When In2Ga2PBi3 (space group #25) is calculated with RPBE, the mean density of states in a window of roughly ±0.2 eV centred on EF is 0.081 states/eV per atom.